First-principles data

Formula	Symmetry	Case	Method	Remark	Result	lab value
GaAlBi2	Cm	-	PBE	-	crystallographic density Dx 6.391 g/cc; average nearest-neighbour interatomic distance 2.786 Å; cell parameter a 23.57 Å; lattice constant b 4.555 Å; c lattice constant 7.472 Å; conventional unit cell angle β 90.01 °	-
NaPt2S3	#166	-	MACE-MPA-0 (machine-learned potential)	-	shear modulus (VRH average) 12.69 GPa; Young's modulus (Voigt–Reuss–Hill average) 34.48 GPa; C11 95.82 GPa; C12 37.61 GPa; C13 26.15 GPa; C33 38.48 GPa	-
CuPt-type GaAs0.5Sb0.5	-	-	SCAN	-	near-Fermi-level density of states (DOS, window half-width ≈ 0.2 eV) 0.013 states/eV per atom	-
tetragonal ZrO2	-	+3.6% biaxial strain in the (001) plane	PBEsol	-	strain energy per atom 47.18 meV atom⁻¹; average in-plane stress (tensile positive) 18.19 GPa	-
TaTiRu2	#123	+1.5% biaxial strain in the (100) plane	LDA	-	volume per atom 14.7 Å^3/atom	-
ordered Sn0.5GeSi1.5N4	#5	-1.6% biaxial strain in the (001) plane	r2SCAN	-	calculated bandgap 2.85 eV	-
ordered Hf0.25Zr0.75N	#164	P-3m1 order with 25% unlike pairs	RPBE	-	formation energy per atom -1.72 eV atom⁻¹	-
TiSi2O6	#21	-	LDA	-	crystallographic density Dx 2.423 g/cc; average nearest-neighbour interatomic distance 1.624 Å; cell parameter a 5.094 Å; lattice constant b 9.328 Å; c lattice constant 5.769 Å; ⟨d⟩ from the Ti site to its 4 NNs 1.785 Å	-
vacancy-ordered double perovskite Cs2SnCl6	-	-	r2SCAN+D3(BJ)	-	calculated bandgap 3.13 eV	band gap 3.9 eV (vacancy-ordered double perovskite)
InB2N3	-	nanosheet, +3% uniaxial strain in its plane, at right angles to a shortest lattice vector, other dimensions held	PBE	-	electron affinity 2.21 eV	-
CdSnSiGeO7	#1	+2.4% uniaxial strain along [010], other dimensions held	r2SCAN	-	average nearest-neighbour interatomic distance 1.769 Å; d_min(O–first shell) 1.618 Å; longest O bond length in the first coordination shell 1.771 Å	-
Pb6S3Se2Te	#10	-3% uniaxial strain along [100]	PBEsol	-	volume per atom 27.6 Å^3/atom	-
ordered W0.5Mo0.5SeTe	#156	+0.75% biaxial strain in the (0001) plane	PBE+D3(BJ)	-	softest optical mode frequency at q = 0 (negative if unstable) 29.13 cm^-1	-
ScSb5O12	#166	-	MACE-MPA-0 (machine-learned potential)	-	volume per atom 13.8 Å^3/atom	-
TaIrCoAl	P4mm	-	PBE	-	calculated bandgap 0.00 eV	-
ScSb3Se2Te4	-	nanosheet	PBE	doubtful	electron affinity 4.03 eV	-
ordered BaSnSe1.5S0.5	#139	at 1 GPa	PET-MAD-S 1.6 (machine-learned potential)	-	volume per atom 30.9 Å^3/atom	-
Pb2TiSnO6	#25	+1.5% biaxial strain in the (001) plane	PBEsol	-	CBM effective mass 0.55 m0	-
MgZn2S2Se	P3m1	-	PET-MAD-S 1.6 (machine-learned potential)	without LO-TO splitting	highest phonon wavenumber at q = 0 (without LO–TO splitting) 360 cm^-1	-
Co3Pd	#166	-	PBEsol	-	net magnetic moment μ 1.33 μ_B/atom	-
Li2NiAlO4	#12	-0.75% biaxial strain in the (001) plane	SevenNet-l3i5 (machine-learned potential)	-	strain energy per atom 0.671 meV atom⁻¹; average in-plane stress (tensile positive) -1.717 GPa	-
ordered YIn0.5Al0.5N2	#10	-	PBEsol	-	⟨d⟩ from the In site to its 6 NNs 2.315 Å	-
FeCoPt2	#123	-	r2SCAN	doubtful: it includes the strain energy of another functional's geometry	energy difference ΔE with respect to the Cmmm phase 7.92 meV atom⁻¹	-
MoW3Se6Te2	-	sheet	PBE0@PBE	-	calculated bandgap 2.51 eV	-
ordered HgSe0.75Te0.25	#8	-	PET-MAD-S 1.6 (machine-learned potential)	-	incompressibility 43 GPa	-
ordered In0.5Ga0.5As0.5Sb0.5	#156	-	PBEsol	without LO-TO splitting	highest phonon wavenumber at q = 0 (without LO–TO splitting) 217 cm^-1	-
LaTe2I2	-	nanosheet	r2SCAN	-	average nearest-neighbour interatomic distance 2.970 Å; height difference Δz between the highest and lowest atoms 4.276 Å; cell parameter a 8.330 Å; lattice constant b 15.47 Å; ⟨d⟩ from the La site to its 8 NNs 3.297 Å	-
CdZn5S3Se3	#8	+3% biaxial strain in the (100) plane, other dimensions held	PET-OMat-S (machine-learned potential)	-	strain energy per atom 16.25 meV atom⁻¹; average in-plane stress (tensile positive) 3.544 GPa	-
ordered Zr0.5Hf0.5GeS4	#71	-	MACE-MPA-0 (machine-learned potential)	-	volume per atom 21.2 Å^3/atom	-
VTa2CN2	#156	-	PET-MAD-S 1.6 (machine-learned potential)	-	formation energy per atom -1.05 eV atom⁻¹	-
ordered Cd0.5Zn0.5Cl2	#82	-	MACE-MPA-0 (machine-learned potential)	doubtful: it relaxed to a cell whose proportions differ from the given one's by over 8%	formation energy per atom -1.24 eV atom⁻¹	-
Hf2WTiO8	#6	-2.4% biaxial strain in the (001) plane	revPBE	-	net magnetic moment μ 0.06 μ_B/atom	-